Crystal & Symmetry & System & Theory & Remark & Result \\
\hline
hexagonal Ag$_{3}$Cu (11-20) surface & #187 & t$_{film}$ = 8.4 Å & r²SCAN & - & work function 4.13 eV \\
rhombohedral NiCu$_{2}$Al$_{2}$ & #160 & neutral aluminum monovacancy (VAl) (next to 6 Al and 6 Cu), vs. pure elements, 35 atoms/cell & r²SCAN & - & defect formation energy 0.75 eV \\
tetragonal Sr$_{4}$In$_{2}$Au$_{6}$SnGe$_{7}$ & #121 & - & r²SCAN & doubtful: the k-mesh, or the interpolation on it, may be too coarse & lattice constant a 6.285 Å; lattice constant c 22.81 Å \\
tetragonal Ca$_{2}$InBi$_{5}$ & #139 & neutral calcium-on-indium antisite (CaIn), simulation box of 32 atoms & PBEsol & - & density of states within about 0.4 eV of the Fermi level 0.505 states/eV per atom \\
BaAsF & Cmcm & (110) surface, 8.5 Å film & MS-PBEl & doubtful: it includes the strain energy of another functional's geometry & surface energy 0.51 J/m2 \\
rhombohedral lanthanum yttriate & #148 & - & OFR2 & - & volume 15.7 Å³/atom \\
rhombohedral Ti$_{2}$Ta$_{2}$Ru$_{3}$Cu & #160 & neutral tantalum-on-ruthenium antisite (TaRu) (site 2 of 3), vs. pure elements, 32 atoms/cell & r²SCAN & doubtful & defect formation energy 0.87 eV \\
monoclinic NbW$_{2}$S$_{4}$Te$_{2}$ & #8 & - & HSEsol & - & density of states within about 0.2 eV of the Fermi level 0.265 states/eV per atom \\
tetragonal SrMg$_{6}$Ga$_{2}$ & #123 & cadmium substituting for magnesium (CdMg) (site 1 of 3), 1/24 substitution & HSE06 & - & density of states within about 0.4 eV of the Fermi level 0.329 states/eV per atom \\
rhombohedral SnZnSSe & #160 & two-dimensional (2D) nanosheet, 1-layer & rSCAN & doubtful & ionization energy 5.91 eV \\
Nowotny–Juza LiMgAs & - & - & evGW0@r2SCAN & - & theoretical band gap 2.16 eV \\
RuNi4Al5 & P4/mmm & Ga substituting for Al (site 3 of 3), 1 in 20 & PBEsol & - & substitution energy 0.50 eV \\
orthorhombic Rb$_{2}$CuBr$_{3}$ & #62 & chlorine substituting for bromine (ClBr) (site 1 of 3), 1/24 substitution & r2SCAN+D3(BJ)-ATM & doubtful: it includes the strain energy of another functional's geometry & substitution energy -0.29 eV \\
hexagonal Ni$_{3}$In$_{2}$ & #194 & - & r²SCAN & - & lattice constant a 5.216 Å; lattice constant c 12.80 Å; density 8.931 g/cm³; mean distance to the nearest neighbour 2.579 Å; shortest distance between two atoms 2.549 Å \\
triclinic Ga$_{4}$Al$_{3}$As$_{7}$ & #1 & neutral aluminum-on-gallium antisite (AlGa) (site 1 of 2), simulation box of 42 atoms & HSE06 & - & theoretical widest gap near the Fermi level 2.069 eV; theoretical gap between filled and empty levels 2.069 eV \\
A15 V$_{3}$Ni & - & titanium substituting for vanadium ($\mathrm{Ti_{V}}$), 1/24 substitution & r2SCAN+SOC & doubtful: it includes the strain energy of another functional's geometry & substitution energy -0.10 eV \\
rhombohedral Ir$_{3}$Pt (11-20) surface & #166 & t$_{film}$ = 5.5 Å & r²SCAN & - & surface energy 2.87 J/m2 \\
triclinic HfNb$_{4}$WC$_{4}$ & #2 & neutral carbon monovacancy (VC) (next to 1 Hf, 3 Nb and 2 W), simulation box of 30 atoms & r²SCAN & - & mean outward shift of the defect site's first shell of neighbours 0.032 Å; largest shift of a host atom 0.094 Å \\
monoclinic VPt$_{2}$SSe$_{5}$ & #8 & two-dimensional (2D) nanosheet, 1-layer & rVV10 & - & energy of formation -0.33 eV/atom \\
CsRb4Br5 & I4/mmm & (001) surface, 17.3 Å film & HSE06 & - & theoretical smallest direct gap 5.294 eV \\
rhombohedral Ba$_{4}$SiGe (11-20) surface & #166 & t$_{film}$ = 13.9 Å & r²SCAN & - & mean distance to the nearest neighbour 3.377 Å; distance between the film's outermost nuclei 11.26 Å; shortest distance between two atoms 3.307 Å \\
Sc4RhPd2Ag & R-3m & (10-10) surface, 6.7 Å film & r²SCAN & - & work function 3.36 eV \\
monoclinic HgIn$_{4}$Sb$_{4}$Se & #8 & - & PBEsol & - & volume 33.7 Å³/atom \\
Hf$_{2}$O & - & slab cut parallel to the (001) plane, thickness ≈ 8 Å, Ti substituted for the outermost Hf & PBEsol & - & theoretical band gap 0.00 eV \\
trigonal Ca$_{2}$TeCl$_{2}$ & #164 & - & SCAN & doubtful: it includes the strain energy of another functional's geometry & energy of formation -2.36 eV/atom \\
orthorhombic HgZn$_{4}$Te$_{5}$ (100) surface & #44 & t$_{film}$ = 8.7 Å & LDA & - & ionization energy 5.29 eV \\
monoclinic Y$_{2}$NiGe (010) surface & #11 & t$_{film}$ = 6.1 Å & r²SCAN & - & work function 3.30 eV \\
Ga3Al5Sb8 & R3m & - & HSE06 & - & theoretical widest gap near the Fermi level 1.223 eV; theoretical gap between filled and empty levels 1.223 eV \\
tetragonal LaNi$_{2}$BiAs (100) surface & #129 & t$_{film}$ = 8.8 Å & PBEsol & doubtful: the cells may differ in a second way, such as a distortion that only some of them made, so their differences needn't come from the stated change & surface energy 0.91 J/m2 \\
scheelite scandium orthovanadate & - & - & HSE06 & doubtful & mean electron mass 3.25 m_e \\
trigonal TiMoSiC$_{3}$ & #156 & neutral molybdenum monovacancy (VMo) (site 2 of 2), simulation box of 48 atoms & r2SCAN+SOC & - & density of states within about 0.4 eV of the Fermi level 0.260 states/eV per atom \\
LuAlSi & Cmcm & (100) surface, 7.9 Å film & HISS+SOC & doubtful: it includes the strain energy of another functional's geometry & surface energy 1.47 J/m2 \\